EAM (force field) predicts that tetragonal TaW5 [#123] has a mean atomic volume of 16.1 Å3/atom.
MACE-MPA-0 (machine-learned potential) predicts that monoclinic Cu2LaLuO5 [#8] has a mean atomic volume of 13.1 Å3/atom.
CHGNet 0.3.0 (machine-learned potential) gives orthorhombic Au3InSb2 [#63] (+2% uniaxial deformation along [100]) a mean atomic volume of 23.9 Å3/atom.
PET-OMAD-S (machine-learned potential) predicts that monoclinic BeHg9Mg2S6Te6 [#8] has a mean atomic volume of 28.3 Å3/atom.
GGA-PBEsol gives monoclinic AgAu2FrK2Sb2 [#12] a mean atomic volume of 31.4 Å3/atom.
GGA-PBEsol gives monoclinic Cd4HgS4Te [#8] (+1.6% biaxial strain parallel to (001)) a mean atomic volume of 26.8 Å3/atom.
HSE gives MgScZr [I4mm] a mean atomic volume of 23.6 Å3/atom.
optPBE-vdW predicts that monoclinic GaInLa4Rh4 [#12] has a mean atomic volume of 23.3 Å3/atom.